Bi3 In12 Mg1 [P4/mmm, tetragonal] | r2SCAN | states at the Fermi level 0.44 per eV per atom
Ag1 B1 Ba2 Pd6 [R-3m, rhombohedral] | r2SCAN | states at the Fermi level 0.22 per eV per atom
Sn1 Ta1 Ti6 [Amm2, orthorhombic] | r2SCAN | states at the Fermi level 1.05 per eV per atom
Ho2 Mo3 Si4 [P2_1/c, monoclinic] | r2SCAN | states at the Fermi level 0.32 per eV per atom
Al4 Cu1 Rh5 [P4/mmm, tetragonal] | r2SCAN | states at the Fermi level 0.29 per eV per atom
Ag3 Al1 Ba2 [Fmmm, orthorhombic] | r2SCAN | states at the Fermi level 0.70 per eV per atom
As6 Hf2 Sr3 Zr1 [C2/m, monoclinic] | r2SCAN | states at the Fermi level 0.10 per eV per atom
Te6 V2 W1 [C2/m, monoclinic] | r2SCAN+rVV10 | states at the Fermi level 0.16 per eV per atom
YSc2Pd2 [P4/mbm] | r2SCAN | states at the Fermi level 0.86 per eV per atom
Au5In2Ge2 [C2/m] | r2SCAN | states at the Fermi level 0.34 per eV per atom
H2 Li2 Pd1 [I4/mmm, tetragonal] | r2SCAN | states at the Fermi level 0.068 per eV per atom
MgAg3Al [P21/c] | r2SCAN | states at the Fermi level 0.29 per eV per atom
V4Re [R-3m] | r2SCAN | states at the Fermi level 1.12 per eV per atom
O1 Ti6 [P-31m, trigonal] | r2SCAN | states at the Fermi level 0.62 per eV per atom
Fe1 Pt3 Rh12 [P4/mmm, tetragonal] | r2SCAN | states at the Fermi level 1.33 per eV per atom
SrAgIn6 [P4/mmm] | r2SCAN | states at the Fermi level 0.26 per eV per atom
Ta13Sn3 [Amm2] | r2SCAN | states at the Fermi level 0.71 per eV per atom
As1 Mg2 Rh2 [P4/mbm, tetragonal] | r2SCAN | states at the Fermi level 0.45 per eV per atom
In1 Rh3 [I4/mmm, tetragonal] | r2SCAN | states at the Fermi level 0.79 per eV per atom
Sc1 Ta1 Zr14 [Amm2, orthorhombic] | r2SCAN | states at the Fermi level 1.16 per eV per atom
Bi1 Co1 In1 La4 [Cmcm, orthorhombic] | r2SCAN | states at the Fermi level 0.65 per eV per atom
La1 Sn1 Zr1 [P4/nmm, tetragonal] | r2SCAN | states at the Fermi level 0.54 per eV per atom
Ni5SbTe2 [I4/mmm] | r2SCAN+rVV10 | states at the Fermi level 0.63 per eV per atom
Ni4GeB [C2/c] | r2SCAN | states at the Fermi level 0.53 per eV per atom
Ag14 Al1 Sn1 [Amm2, orthorhombic] | r2SCAN | states at the Fermi level 0.25 per eV per atom
Ca2Zn3Si [Fmmm] | r2SCAN | states at the Fermi level 0.51 per eV per atom
Ni1 Y4 Zn3 [P4/mmm, tetragonal] | r2SCAN | states at the Fermi level 0.75 per eV per atom
Cu1 La2 Mn1 O8 Sr2 [Pmmm, orthorhombic] | r2SCAN+U | states at the Fermi level 0.060 per eV per atom
Ni1 Rh5 Ta6 [Immm, orthorhombic] | r2SCAN | states at the Fermi level 0.72 per eV per atom
UFe2Ni [P4/mmm] | r2SCAN | states at the Fermi level 0.83 per eV per atom
Ca1 Ir3 Si2 [P6/mmm, hexagonal] | r2SCAN | states at the Fermi level 0.32 per eV per atom
Pt8 V2 W1 [C2/m, monoclinic] | r2SCAN | states at the Fermi level 0.68 per eV per atom